- the gas-phase reaction SnH3(NHtBu) → SnH3 + NHtBu: PBE0-D3(BJ) Sn-N bond length to the leaving ligand in the reactant 2.032 Å, Wiberg-Mayer bond order to the leaving group (total) 0.86, inverse compliance constant of the breaking bond 262 N/m, Bader charge of the leaving ligand in the reactant -0.53 e, electronic dissociation energy to frozen fragments 287 kJ mol⁻¹